Calculations on S(O) in monoclinic indium gallium zinc oxide InGaZnO4 in P2/m (with its cations ordered, on the O site with 1 Ga + 3 In neighbours at a mean 2.15 Å, net spin 1 μB at charge +5 and 0 μB at charge +4, in a metastable form at charge +4) with HISS (remark: it has rearranged away from the named sites; one charge is never the lowest (negative U); an unsure charge correction; such values missed their lab check) yield an Eem^vert (e⁻ capture, initial q = +5) of 1.43 eV and a vertical valence-band-to-defect transition energy, initial charge +5 of 2.62 eV.

Calculations on Os(Hf) in monoclinic HfO2 (net spin 1 μB at charge -1 and 0 μB at charge -2) with HSE06 (remark: the host also self-traps holes; such energies were too low in their lab check) yield a vertical photoluminescence energy for hole capture at charge -2 of 3.46 eV and a vertical valence-band-to-defect transition energy, initial charge -1 of 5.61 eV.

Calculations on As(Si) in beta-Si3N4 (net spin 1 μB at charge 0 and 0 μB at charge -1, in a metastable form at charge -1) with DD-r²SCAN (remark: one charge is never the lowest (negative U); such values missed their lab check) yield an Eem^vert (e⁻ capture, initial q = 0) of 1.50 eV, a vertical electron photoionization energy of the defect in charge state -1 of 4.36 eV, a vertical photoluminescence energy for hole capture at charge -1 of 2.59 eV and a vertical valence-band-to-defect transition energy, initial charge 0 of 5.45 eV.

Calculations on Cr(In) in cubic In2O3 (on the In site with 6 O neighbours at a mean 2.18 Å, net spin 2 μB at charge +1 and 3 μB at charge 0, in a metastable form at charge +1) with DD-r²SCAN (remark: such values missed their lab check) yield an Eem^vert (e⁻ capture, initial q = +1) of 1.36 eV and a vertical electron photoionization energy of the defect in charge state 0 of 3.25 eV.

With HSE06, we obtain for Si(i) in alpha-quartz SiO2 in P3221 (net spin 1 μB at charge +3 and 0 μB at charge +2) (remark: one charge is never the lowest (negative U); an unsure charge correction; such energies were too low in their lab check) an Eem^vert (e⁻ capture, initial q = +3) of 4.52 eV and a vertical valence-band-to-defect transition energy, initial charge +3 of 3.30 eV.

Calculations on C on O's site in beta-Ga2O3 in C2/m (on the O site with 3 Ga neighbours at a mean 1.91 Å, net spin 1 μB at charge +3 and 0 μB at charge +2, in a metastable form at charge +2) with DD-r²SCAN (remark: it has rearranged away from the named sites; one charge is never the lowest (negative U); the host also self-traps holes; such values missed their lab check) yield a vertical photoluminescence energy for hole capture at charge +2 of 1.66 eV and a vertical valence-band-to-defect transition energy, initial charge +3 of 5.15 eV.

With r2SCAN, we obtain for V(Zr) in baddeleyite (ZrO2) (net spin 1 μB at charge -3 and 0 μB at charge -4) (remark: one charge is never the lowest (negative U); such energies were too low in their lab check) an Eem^vert (e⁻ capture, initial q = -3) of 1.61 eV.

With r2SCAN, we obtain for interstitial C in wurtzite AlN in P63mc (net spin 1 μB at charge -1 and 0 μB at charge -2, in a metastable form at charge -1) (remark: such energies were too low in their lab check) an Eem^vert (e⁻ capture, initial q = -1) of 0.22 eV, a vertical electron photoionization energy of the defect in charge state -2 of 2.06 eV, a vertical photoluminescence energy for hole capture at charge -2 of 2.85 eV and a vertical valence-band-to-defect transition energy, initial charge -1 of 4.69 eV.

With r2SCAN, we obtain for Ag(Si) in 4H-SiC (on the hexagonal site of Si, net spin 3 μB at charge 0 and 2 μB at charge -1) (remark: the spin is unsure; such energies were too low in their lab check) an Eem^vert (e⁻ capture, initial q = 0) of 1.19 eV, a vertical electron photoionization energy of the defect in charge state -1 of 1.68 eV, a vertical photoluminescence energy for hole capture at charge -1 of 0.93 eV and a vertical valence-band-to-defect transition energy, initial charge 0 of 1.42 eV.

Calculations on interstitial Rh in diamond cubic Si in Fd-3m (net spin 1 μB at charge 0 and 0 μB at charge -1) with HISS (remark: such values missed their lab check) yield an Eem^vert (e⁻ capture, initial q = 0) of 0.44 eV, a vertical electron photoionization energy of the defect in charge state -1 of 0.89 eV, a vertical photoluminescence energy for hole capture at charge -1 of 0.54 eV and a vertical valence-band-to-defect transition energy, initial charge 0 of 0.99 eV.

Calculations on W(Ga) in wurtzite GaN in P63mc (net spin 0 μB at charge +3 and 1 μB at charge +2) with HISS (remark: such values missed their lab check) yield an Eem^vert (e⁻ capture, initial q = +3) of 1.65 eV, a vertical electron photoionization energy of the defect in charge state +2 of 3.11 eV, a vertical photoluminescence energy for hole capture at charge +2 of 0.94 eV and a vertical valence-band-to-defect transition energy, initial charge +3 of 2.41 eV.

Calculations on Cu(Hf) in monoclinic hafnium zirconium oxide HfZrO4 in Pc (net spin 2 μB at charge -1 and 1 μB at charge -2) with HSE06 (remark: such energies were too low in their lab check) yield an Eem^vert (e⁻ capture, initial q = -1) of 3.20 eV and a vertical electron photoionization energy of the defect in charge state -2 of 5.15 eV.